Simulation summary

| Compound | Space group | System | Method | Index of refraction at 589 nm (excitons included) | measured |
|---|---|---|---|---|---|
| Sn₂NaKBr₆ | R3 | - | HSE06+BSE | 2.529 | - |
| SrAl₄O₇ (strontium dialuminate) | C2/c | - | HSE06+BSE | 1.717 | refractive index 1.64 (at 589 nm, greatest principal value) |
| GaAlSb₂O₈ | P2 | ε_biax = +0.5% in the (001) plane | HSE06+BSE | 2.040 | - |
| β-NaFeO2-type magnesium silicon nitride | - | - | HSE06+BSE | 2.156 | - |
| NiAs-type magnesium sulfide | P6₃/mmc | - | HSE06+BSE | 2.504 | MgS (Fm-3m): refractive index 2.271 (at 589 nm, 298 K) |
| Ca2SSe | R-3m | +1.5% uniaxial strain along [0001] | HSE06+BSE | 2.490 | - |
| ZnBeO₂ | I4̄2d | ε_biax = +0.5% in the (100) plane | HSE06+BSE | 1.962 | - |
| cubic diamond (carbon) | - | -1.5% strain along the [110] axis, no transverse cell relaxation | HSE06+BSE | 2.510 | unstrained C (diamond, Fd-3m): refractive index 2.4 (optical) |
| AlBN2 | P3m1 | at 5 GPa | HSE06+BSE | 2.314 | - |
| Al₂InScN₄ | P2/m | at a pressure of 4 GPa | HSE06+BSE | 2.664 | - |
| AlSc₂N₃ | P3̄m1 | ε_biax = +2.4% in the (0001) plane | HSE06+BSE | 3.152 | - |
| baddeleyite-type TaNO | - | - | HSE06+BSE | 2.946 | - |
| HP-clinoenstatite magnesium metasilicate | - | ε_biax = -1.5% in the (001) plane | HSE06+BSE | 1.722 | unstrained MgSiO3 (clinoenstatite): refractive index 1.654 (at 589 nm, single value for biaxial crystal) |
| AlAgSiSe₄ | I4̄ | - | HSE06+BSE | 2.836 | - |
| Cs2MgSiS4 | I-42m | - | HSE06+BSE | 2.201 | - |
| Al₃SiCN₃ | Pm | - | HSE06+BSE | 2.275 | - |